Computed values

Within rev-vdW-DF2 with spin-orbit coupling, a 5-layer stack of BN in Ab Ba Ac Ca Ac stacking (sites lettered from the bottom, anions in capitals) (remark: not checked against measurements) is found to have a conduction band minimum relative to the vacuum above (at M) of -1.802 eV, a share of the conduction band minimum on layer 1 from the bottom of 2 %, a share of the conduction band minimum on layer 2 from the bottom of 13 %, a share of the conduction band minimum on layer 3 from the bottom of 32 %, a share of the conduction band minimum on layer 4 from the bottom of 41 % and a share of the conduction band minimum on layer 5 from the bottom of 12 %.
5-layer MoS2 with AbA BcB AbA CaC AbA stacking (stacking sequence read from the bottom up, capital letters denote anions) was studied in r2SCAN+rVV10 (remark: not checked against measurements), where its conduction band minimum relative to the vacuum above (at K) equals -4.442 eV, its share of the conduction band minimum on layer 1 from the bottom equals 0.00 %, its share of the conduction band minimum on layer 2 from the bottom equals 0.00 %, its share of the conduction band minimum on layer 3 from the bottom equals 0.00 %, its share of the conduction band minimum on layer 4 from the bottom equals 100 % and its share of the conduction band minimum on layer 5 from the bottom equals 0.00 %.